First-principles data

Q: What does HSE give for CuF$_3$ in C2/m?
A: The computed band gap is 3.82 eV.

Task: estimate the r2SCAN+rVV10 result for CsGe2Cl5 in I4/mcm.
Answer: energy above hull 15 meV/atom, cohesive energy 3.28 eV/atom and density 3.30 g/cm³

Task: estimate the r²SCAN result for In$_2$Pd$_3$S$_2$ in R$\bar{3}$m.
Answer: colour CIELAB (L*) 71, colour CIELAB (a*) -1, colour CIELAB (b*) 5 and colour CIELAB (C*) 5

Task: estimate the r2SCAN+rVV10 result for LaAg$_2$CsCl$_6$ in C2/c.
Answer: energy of formation -1.77 eV per atom

Task: estimate the r²SCAN result for Mn$_2$SrS$_4$ in Fdd2.
Answer: mean spins with what they induce (Mn) 3.9 μB

Task: estimate the r²SCAN result for CuPt$_5$Mn$_2$ in I4/mmm.
Answer: shear modulus 94.5 GPa, Young's modulus 247 GPa, Poisson ratio 0.31, density 16.4 g/cm³, hydrostatic bulk modulus 215 GPa and universal anisotropy index 0.46

Task: estimate the r²SCAN result for Mn$_4$WV in F$\bar{4}$3m.
Answer: Curie Weiss temperature -956 K

Task: estimate the r²SCAN result for Cr23C6-type Al$_3$Co$_{20}$B$_6$.
Answer: shear modulus 109 GPa, Young's modulus 280 GPa, Poisson ratio 0.29, density 7.82 g/cm³, hydrostatic bulk modulus 223 GPa and universal anisotropy index 0.25